DFT results

Hf2Zn2Sn (space group Cmmm) by PET-OMat-S (machine-learned potential) -> lowest ω_opt(Γ) (< 0 if imaginary) 56.08 cm-1
SnCaAg2Cl6 (space group R3) by vdW-DF3-opt2 -> heat of formation -1.35 eV/atom